DFT results

1. NaZnP (space group P-6m2): DFT (PBEsol) formation energy -0.38 eV/atom
2. CsRb2Ir3Se6 (space group Cm): MACE-MPA-0 (machine-learned potential) bulk modulus 55 GPa
3. SrMg5Bi4 (space group P-3m1): r2SCAN meta-GGA lowest optical phonon at the zone centre (negative if imaginary) 33.21 cm⁻¹, mean lattice thermal conductivity at 300 K 1.149 W/(m K), lattice thermal conductivity across the c axis at 300 K 1.126 W/(m K), lattice thermal conductivity along the c axis at 300 K 1.195 W/(m K), mean lattice thermal conductivity at 300 K with a single isotope of each element 1.158 W/(m K)
4. Mg4Zn4S7Se (space group P3m1): r2SCAN meta-GGA lattice constant a 3.926 Å, lattice constant c 25.78 Å, density 3.196 g/cm³, mean distance to the nearest neighbour 2.377 Å
5. MgZn5S2Se2Te2 (space group P1): r2SCAN meta-GGA mean distance from Mg to its 4 nearest neighbours 2.609 Å
6. LiMgTeI (space group R3m): DFT (PBEsol) bulk modulus 24 GPa
7. Ba2Sr2Ti2Te7Se (space group P1), at 2 GPa: MACE-MPA-0+D3(BJ) (machine-learned potential) (remark: without LO-TO splitting) highest zone-center phonon 328 cm-1
8. KAlO2 (space group P63/mmc): HISS calculated smallest direct gap 7.447 eV